Calculated properties

* ZrTa2C3 [Immm], (001) surface, 4.8 Å film: PBE work function φ 4.28 eV
* wurtzite AlAs(10-10) surface, 10.4 Å film: HSE06 calculated energy band gap 2.25 eV; vs lab value: bulk AlAs (F-43m): band gap = 2.16 eV (298 K)